Formula; Symmetry; Case; Functional; Remark; CBM effective mass [m_0]; lab value
Cd3ZnTe3Se; R3m; -; PBEsol; -; 0.06; -
In2SnSiO7; Cm; -; LAK; -; 0.31; -
ZrTi3Co4Sb4; P-43m; -; PBEsol; -; 1.98; -
Na2TaNbO6; R3; -; PBE; -; 0.73; -
In2Ga3AlAs5P; Cm; -; PBEsol; -; 0.04; -
Li3AlGa2O6; C2/m; -; PBEsol; -; 0.45; -
1T-HfS2; P-3m1; freestanding sheet, 2 layers; PBE+D3(BJ); -; 0.43; -
Zn2CdSSe2; P1; -; PBE; -; 0.11; -
SnGeSi4; Cm; -; AM05; doubtful: the gap is so narrow that the bands may be inverted; 0.26; -
La2SeO6; C2/c; -; PBEsol; -; 0.67; -
Cd10Hg2SeSTe10; P1; -; optB88-vdW; doubtful: the gap is so narrow that the bands may be inverted; 0.03; -
β-ZrNCl; -; -; rev-vdW-DF2; -; 0.86; -
NaLi7F8; Fm-3m; -; mBJ; -; 0.84; -
α-PtO2; P-3m1; -; LDA; -; 0.87; -
TaAsO5; P4/nmm; -; PBE; -; 0.51; -
Mg3ZnTe4; P-43m; -; PBE+D3; -; 0.16; -
InAlO3; C2/m; -; LDA; -; 0.30; -
Sc2AlN3; Cmc21; -; LDA; -; 0.48; -
high quartz (SiO2); -; -; PBE; -; 0.52; SiO2 (amorphous): electron mass 0.5 m_e (film, tunnelling effective mass, thermally grown thin oxide, Fowler-Nordheim tunnelling)
HfGeSi4N8; P1; -; PBE; -; 0.68; -
BaCaF2Cl2; Imma; -; PBE; -; 0.46; -
Al6As5P; P31m; -; PBE; doubtful; 0.19; -
Sn3S5Se; Cm; -; GLLB-SC; doubtful; 0.40; -
BiSbTe3; R3m; freestanding sheet, 1 layer; LDA; -; 0.09; -
PbBr2; P6_3mc; freestanding sheet, 3 layers; r²SCAN+rVV10; -; 0.33; -
SiGeO4; P6_3; -; AM05; -; 0.56; -
W2SSe3; C2/m; sheet, 1 layer; r²SCAN+D3(BJ); -; 0.34; -
ScSnGeSbSe5; P3m1; -; r²SCAN; -; 0.61; -
HfSi2O6; C2; -; PBEsol; -; 0.54; -
AlNbO4; Cmc2_1; -; PBE; -; 2.48; -
BaSrHfZrO6; P2/m; -; r²SCAN; doubtful: the result may have an error that comes from the set-up or the analysis; 0.54; -
W3S3TeSe2; Cm; -; rev-vdW-DF2; -; 0.60; -